Computed values

Compound & Space group & Method & Calculated largest energy gap near the Fermi level [eV] & Calculated highest occupied to lowest unoccupied eigenvalue gap [eV] \\
\hline
TaRuSb & F-43m & DFT (PBE) & 0.652 & 0.652 \\